First-principles data

At the r²SCAN-D4/SMD//B3LYP-D4 level, the aqueous cleavage of the Si-O bond of Si(OH)2-O in the ring Si(OH)2O(SiH2O) (a cluster model of strained SiO2) by HF with H3O⁺ (3 further explicit waters, etchant at 1 mol/L, its parts already together, associative path) (remark: this method missed its lab check; in ωB97M-V/SMD it lies below a neighboring minimum, so is no barrier from that side) shows a Gibbs free energy ΔG at 25 °C of the second transition state, in which the Si–O bond breaks and H is transferred, referenced to infinitely separated reactants of -22.9 kJ/mol.
At the LC-ωPBE-D3(BJ)/SMD//B3LYP-D4 level, the aqueous cleavage of the Si-O bond of Si(NHSiH3)(OSiH3)(OH)-OSiH3 (a cluster model of silicon oxynitride) by HF2⁻ (3 further explicit waters, etchant at 1 mol/L, associative path) (remark: this method missed its lab check; in ωB97M-V/SMD it lies below a neighboring minimum, so is no barrier from that side; the vibrations don't confirm a saddle) shows a Gibbs free energy of the second transition state (H transfer) relative to the separated reactants at 25 °C of 36.8 kJ/mol.
At the ωB97M-V/C-PCM//B3LYP-D4 level, the aqueous oxidation of the Si-C bond of Si(OH)3-CH3 (a cluster model of a low-k organosilicate) by H2O2 with F⁻ (3 more explicit waters, c(etchant) = 1 mol/L, etchant preassembled, oxidation in multiple steps) (remark: this method missed its lab check; probably too high, as this functional overestimates saddles with a long O-O bond) shows a Gibbs energy of the second transition state relative to the separated reactants (C-O forms, Si-C breaks, O-O breaks and H transfer, 25 °C) of 156.3 kJ/mol.
According to ωB97M-V/SMD//B3LYP-D4, the aqueous cleavage of the Si-Cl bond of SiCl(OH)2-Cl by water (3 further explicit waters, in pure water, associative path) (remark: this method missed its lab check; a structure keeps a stray imaginary mode) has a Gibbs free energy ΔG at 25 °C of the second transition state, in which the Si–Cl bond breaks and H is transferred, referenced to infinitely separated reactants of 21.1 kJ/mol.
According to LC-ωPBE-D3(BJ)/SMD//B3LYP-D4, aqueous-phase silicon–nitrogen bond hydrolysis assisted by H$_2$SO$_4$ in silicon nitride modeled as the Si(NH$_2$)$_3$-NHSiH$_3$ cluster (3 more waters included explicitly, 1 mol dm⁻³ etchant with its components already associated, proceeds associatively) (remark: this method missed its lab check; in ωB97M-V/SMD it lies below a neighboring minimum, so is no barrier from that side) has a Gibbs free energy of the second transition state (H transfer) relative to the separated reactants at 25 °C of -75.2 kJ/mol and a Gibbs free energy of TS5 (H transfer) relative to the separated reactants at 25 °C of -120.2 kJ/mol.
At the PBE0-D3(BJ)/SMD//B3LYP-D4 level, the aqueous cleavage of the Si-O bond of Si(OH)3-OAl(OH)3⁻ (a cluster model of a silicate of Al) by HF with H3O⁺ (3 more waters included explicitly, 1 mol dm⁻³ etchant with its components already associated, proceeds associatively) (remark: this method missed its lab check; in ωB97M-V/SMD it lies below a neighboring minimum, so is no barrier from that side; includes the metal's uptake of water; the metal may hold too few waters; forms with a further bridge, which can be much lower, were left out) shows a free energy of the second transition state (2 hydrogen transfers) with respect to the isolated reactants at 25 °C of -7.3 kJ/mol and a Gibbs free energy of the fourth transition state (H transfer) relative to the separated reactants at 25 °C of -5.5 kJ/mol.
According to LC-ωPBE-D3(BJ)/SMD//B3LYP-D4, the aqueous cleavage of the Si-N bond of Si(CH3)3-NHSiH3 (a cluster model of SiCN) by HF2⁻ (3 further explicit waters, etchant at 1 mol/L, associative path) (remark: this method missed its lab check; in ωB97M-V/SMD it lies below a neighboring minimum, so is no barrier from that side) has a Gibbs energy at 25 °C of the second transition state, where the silicon–nitrogen bond breaks, referenced to infinitely separated reactants of 51.8 kJ/mol.
According to r²SCAN-D4/SMD//B3LYP-D4, H$_3$PO$_4$-mediated Si–O bond scission in the SiO$_2$ model cluster Si(OH)$_3$-OSiH$_3$ in water (microsolvated by 3 extra waters, 1 mol/L etchant, associative route) (remark: this method missed its lab check; in ωB97M-V/SMD it lies below a neighboring minimum, so is no barrier from that side) has a Gibbs free energy of the second transition state (H transfer) relative to the separated reactants at 25 °C of 56.1 kJ/mol and a ΔG‡ for Si-O bond cleavage via TS3 measured from the separated reactants at 25 °C of 65.3 kJ/mol.
According to LC-ωPBE-D3(BJ)/SMD//B3LYP-D4, the aqueous cleavage of the Si-N bond of Si(NH2)2F-NHSiH3 (a cluster model of silicon nitride) by water (helped by H2PO4⁻) (3 further explicit waters, etchant at 1 mol/L, associative path) (remark: this method missed its lab check; in ωB97M-V/SMD it lies below a neighboring minimum, so is no barrier from that side) has a Gibbs free energy of the second transition state (H transfer) relative to the separated reactants at 25 °C of 15.2 kJ/mol, a Gibbs free energy of TS3 (H transfer) relative to the separated reactants at 25 °C of -7.8 kJ/mol and a Gibbs energy of the sixth transition state relative to the separated reactants (H transfer, 25 °C) of -30.2 kJ/mol.
According to ωB97M-V/SMD//B3LYP-D4, the B-O bond-breaking step in the etching of borosilicate glass by aqueous F⁻ (cluster model B(OH)F-OSi(OH)$_3$) (microsolvated by 3 extra waters, 1 mol/L etchant, associative route) (remark: this method missed its lab check; no saddle was found, so a constrained structure stands in for it) has a Gibbs energy at 25 °C of the second transition state, where the boron–oxygen bond breaks, referenced to infinitely separated reactants of 63.0 kJ/mol.
At the r²SCAN-D4/SMD//B3LYP-D4 level, the aqueous cleavage of the Si-O bond of Si(OH)3-OB(OH)3⁻ (a cluster model of borosilicate glass) by HF with H3O⁺ (3 more waters included explicitly, 1 mol dm⁻³ etchant with its components already associated, proceeds associatively) (remark: this method missed its lab check; in ωB97M-V/SMD it lies below a neighboring minimum, so is no barrier from that side) shows a Gibbs free energy of the second transition state (H transfer) relative to the separated reactants at 25 °C of -11.0 kJ/mol and a Gibbs free energy of the fourth transition state (H transfer) relative to the separated reactants at 25 °C of -13.8 kJ/mol.
According to ωB97M-V/SMD//B3LYP-D4, the aqueous cleavage of the Si-N bond of Si(CH3)(OH)2-NHSiH3 (a cluster model of SiCN) by HF with H3O⁺ (3 further explicit waters, etchant at 1 mol/L, its parts already together, associative path) (remark: this method missed its lab check; in ωB97M-V/SMD it lies below a neighboring minimum, so is no barrier from that side) has a Gibbs free energy of the second transition state (H transfer) relative to the separated reactants at 25 °C of -8.3 kJ/mol and a free energy of the third transition state (Si-N bond breaking with hydrogen transfer) with respect to the isolated reactants at 25 °C of -8.6 kJ/mol.
At the r²SCAN-D4/SMD//B3LYP-D4 level, H$_2$O$_2$-induced Zr–N bond breaking without O–O dissociation at an oxidized zirconium nitride surface in water (cluster model: ZrF$_3$-NHZr(OH)$_3$) (3 additional explicit waters, etchant concentration 1 mol/L, via initial coordination of the entering group to the metal) (remark: this method missed its lab check; in ωB97M-V/SMD it lies below a neighboring minimum, so is no barrier from that side; includes the metal's uptake of water; the metal may hold too few waters; forms with a further bridge, which can be much lower, were left out) shows a Gibbs free energy of the second transition state (H transfer) relative to the separated reactants at 25 °C of -159.3 kJ/mol.
At the ωB97M-V/SMD//B3LYP-D4 level, Si-Si bond cleavage in Si(SiH$_3$)$_2$(OH)-SiH$_3$ (a cluster model of silicon) by HF in aqueous solution (1 further explicit water, etchant at 1 mol/L, associative path) (remark: this method missed its lab check; no saddle was found, so a constrained structure stands in for it) shows a free energy of the second transition state (Si–Si bond breaking with hydrogen transfer) with respect to the isolated reactants at 25 °C of 136.0 kJ/mol.
According to ωB97M-V/C-PCM//B3LYP-D4, Si–N scission by HF$_2$⁻(aq) at Si(NH$_2$)$_2$-NH in cyclo-Si(NH$_2$)$_2$NH(SiH$_2$NH) (Si3N4 cluster model) (microsolvated by 3 extra waters, 1 mol/L etchant, associative route) (remark: this method missed its lab check; in ωB97M-V/SMD it lies below a neighboring minimum, so is no barrier from that side) has a Gibbs energy at 25 °C of the second transition state, where the silicon–nitrogen bond breaks, referenced to infinitely separated reactants of -39.0 kJ/mol.
At the PBE0-D3(BJ)/SMD//B3LYP-D4 level, aqueous-phase acidic hydrolysis of the silicon–nitrogen bond by H3O⁺ in silicon nitride modeled as the Si(NH2)3-NHSi(OH)3 cluster (3 extra explicit H2O, [etchant] = 1 M, associative pathway) (remark: this method missed its lab check; in ωB97M-V/SMD it lies below a neighboring minimum, so is no barrier from that side) shows a Gibbs free energy of the second transition state (H transfer) relative to the separated reactants at 25 °C of -14.9 kJ/mol.
According to ωB97M-V/C-PCM//B3LYP-D4, HF-mediated Si–O bond scission in the SiO$_2$ model cluster Si(OSiH$_3$)(OH)$_2$-OSiH$_3$ in water (microsolvated by 3 extra waters, 1 mol/L etchant, associative route) (remark: this method missed its lab check; in ωB97M-V/SMD it lies below a neighboring minimum, so is no barrier from that side) has a Gibbs free energy of the second transition state (H transfer) relative to the separated reactants at 25 °C of 46.4 kJ/mol.
At the ωB97M-V/C-PCM//B3LYP-D4 level, the etch reaction of SiH$_2$(SiH$_3$)-SiH$_3$ with NH$_4$⁺/F⁻ (silicon cluster model, Si-Si bond breaking, aqueous) (3 more waters included explicitly, 1 mol dm⁻³ etchant with its components already associated, proceeds associatively) (remark: this method missed its lab check; no saddle was found, so a constrained structure stands in for it; in ωB97M-V/SMD it lies below a neighboring minimum, so is no barrier from that side) shows a Gibbs free energy of TS2 (Si–Si bond cleavage) relative to the separated reactants at 25 °C of 93.9 kJ/mol.
According to r²SCAN-D4/SMD//B3LYP-D4, HF-induced scission of the Ge–O linkage of Ge(OH)$_3$-OH in the aqueous phase (microsolvated by 3 extra waters, 1 mol/L etchant, associative route) (remark: this method missed its lab check; in ωB97M-V/SMD it lies below a neighboring minimum, so is no barrier from that side) has a Gibbs free energy of the second transition state (H transfer) relative to the separated reactants at 25 °C of -0.6 kJ/mol.
At the ωB97M-V/SMD//B3LYP-D4 level, the oxidation of the Ge–Ge bond in the Ge model cluster GeF$_3$-GeH$_3$ by aqueous H$_2$O$_2$ (3 more waters included explicitly, 1 mol dm⁻³ etchant, oxidation proceeds stepwise) (remark: this method missed its lab check; the vibrations don't confirm a saddle) shows a G$_{rel}$ of TS2 (Ge–O forming, 2 × H transfer, 25 °C, zero at isolated reactants) of 48.0 kJ/mol.
At the PBE0-D3(BJ)/SMD//B3LYP-D4 level, the aqueous cleavage of the Si-O bond of Si(OH)2F-OSi(OH)3 (a cluster model of SiO2) by water (helped by H3PO4) (3 further explicit waters, etchant at 1 mol/L, associative path) (remark: this method missed its lab check; in ωB97M-V/SMD it lies below a neighboring minimum, so is no barrier from that side) shows a free energy of the second transition state (2 hydrogen transfers) with respect to the isolated reactants at 25 °C of 42.3 kJ/mol and a ΔG‡ for Si-O bond cleavage via TS3 measured from the separated reactants at 25 °C of 46.6 kJ/mol.
At the r²SCAN-D4/SMD//B3LYP-D4 level, the silicon nitride wet-etch step in which aqueous HF with HCl breaks the Si-N bond of the model cluster Si(NH$_2$)$_2$(OH)-NHSiH$_3$ (3 more waters included explicitly, 1 mol dm⁻³ etchant with its components already associated, proceeds associatively) (remark: this method missed its lab check; the vibrations don't confirm a saddle) shows a ΔG‡(TS2) with respect to the separated reactants for Si–O bond formation at 25 °C of -80.1 kJ/mol.
According to LC-ωPBE-D3(BJ)/SMD//B3LYP-D4, the aqueous cleavage of the Si-N bond of SiF3-NHSiH3 (a cluster model of silicon nitride) by water (helped by acetic acid) (3 further explicit waters, etchant at 1 mol/L, associative path) (remark: this method missed its lab check; in ωB97M-V/SMD it lies below a neighboring minimum, so is no barrier from that side) has a Gibbs free energy of the second transition state (H transfer) relative to the separated reactants at 25 °C of 2.5 kJ/mol.
At the PBE0-D3(BJ)/SMD//B3LYP-D4 level, the aqueous cleavage of the Si-Si bond of Si(SiH3)(CH3)(OH)-SiH3 (a cluster model of silicon with carbon) by water (model with 3 extra explicit waters, reacting directly in pure water without forming an adduct) (remark: this method missed its lab check; in ωB97M-V/SMD it lies below a neighboring minimum, so is no barrier from that side) shows a free energy of the second transition state (2 hydrogen transfers) with respect to the isolated reactants at 25 °C of 72.9 kJ/mol.
According to LC-ωPBE-D3(BJ)/SMD//B3LYP-D4, HF-mediated Si–O bond scission in the SiO$_2$ model cluster Si(OH)F$_2$-OSiH$_3$ in water (microsolvated by 3 extra waters, 1 mol/L etchant, associative route) (remark: this method missed its lab check; in ωB97M-V/SMD it lies below a neighboring minimum, so is no barrier from that side) has a Gibbs free energy of the second transition state (H transfer) relative to the separated reactants at 25 °C of 27.0 kJ/mol.
According to r²SCAN-D4/SMD//B3LYP-D4, Si(OSiH$_3$)$_2$(OH)-OSiH$_3$ + NH$_2$OH(aq) (Si–O cleavage, attack via the etchant's O, SiO$_2$ cluster model) (microsolvated by 3 extra waters, 1 mol/L etchant, associative route) (remark: this method missed its lab check; in ωB97M-V/SMD it lies below a neighboring minimum, so is no barrier from that side) has a Gibbs free energy of the second transition state (H transfer) relative to the separated reactants at 25 °C of 76.8 kJ/mol and a ΔG‡ for Si-O bond cleavage via TS3 measured from the separated reactants at 25 °C of 81.6 kJ/mol.
According to DLPNO-CCSD(T)/CBS//B3LYP-D4 plus ωB97M-V/SMD solvation, the aqueous cleavage of the Ge-O bond of GeH2(SiH3)-OH (a cluster model of SiGe) by HF (3 further explicit waters, etchant at 1 mol/L, associative path) (remark: this method missed its lab check; no saddle was found, so a constrained structure stands in for it) has a Gibbs energy at 25 °C of the second transition state, where the germanium–oxygen bond breaks, referenced to infinitely separated reactants of 17.0 kJ/mol.
At the r²SCAN-D4/SMD//B3LYP-D4 level, the oxidation of the Ge–Si bond in Ge(OSiH$_3$)$_2$(SiH$_3$)-SiH$_3$ (a cluster model of SiGe beneath its native oxide) by HO$_2$⁻ in aqueous solution (3 more waters included explicitly, 1 mol dm⁻³ etchant, oxidation proceeds stepwise) (remark: this method missed its lab check; no saddle was found, so a constrained structure stands in for it) shows a Gibbs energy at 25 °C of the second transition state, where the germanium–silicon bond breaks, referenced to infinitely separated reactants of -1.3 kJ/mol.
According to ωB97M-V/SMD//B3LYP-D4, HF-mediated Si–N bond scission in the SiCN model cluster Si(NH$_2$)$_3$-NHSi(CH$_3$)$_3$ in water (microsolvated by 3 extra waters, 1 mol/L etchant, associative route) (remark: this method missed its lab check; in ωB97M-V/SMD it lies below a neighboring minimum, so is no barrier from that side) has a Gibbs free energy of the second transition state (H transfer) relative to the separated reactants at 25 °C of -12.4 kJ/mol.
According to PBE0-D3(BJ)/SMD//B3LYP-D4, the aqueous cleavage of the Hf-O bond of HfF3-OSi(OH)3 (a cluster model of a silicate of Hf) by HF (3 further explicit waters, etchant at 1 mol/L, a path on which the metal first binds the new group) (remark: this method missed its lab check; in ωB97M-V/SMD it lies below a neighboring minimum, so is no barrier from that side; includes the metal's uptake of water; the metal may hold too few waters; forms with a further bridge, which can be much lower, were left out) has a Gibbs free energy of the second transition state (H transfer) relative to the separated reactants at 25 °C of -33.0 kJ/mol and a Gibbs free energy of TS3 (H transfer) relative to the separated reactants at 25 °C of -70.8 kJ/mol.
According to PBE0-D3(BJ)/SMD//B3LYP-D4, the reaction of Si(NH$_2$)$_3$-N(SiH$_3$)$_2$ (SiN cluster model) with liquid water to break the Si-N bond (associative route in pure H₂O, 3 explicit waters in addition to the reactants) (remark: this method missed its lab check; in ωB97M-V/SMD it lies below a neighboring minimum, so is no barrier from that side) has a Gibbs free energy of the second transition state (H transfer) relative to the separated reactants at 25 °C of 47.0 kJ/mol.
At the ωB97M-V/SMD//B3LYP-D4 level, the aqueous cleavage of the Si-N bond of Si(OH)F2-NHSiH3 (a cluster model of silicon nitride) by HF with H3O⁺ (3 further explicit waters, etchant at 1 mol/L, its parts already together, associative path) (remark: this method missed its lab check; in ωB97M-V/SMD it lies below a neighboring minimum, so is no barrier from that side) shows a free energy of the second transition state (2 hydrogen transfers) with respect to the isolated reactants at 25 °C of 19.1 kJ/mol.